Calculations on a sheet of rhombohedral Bi2Se3 [R-3m] (1 layer) with PBE+D3(BJ) yield a CBM depth below vacuum of 4.98 eV.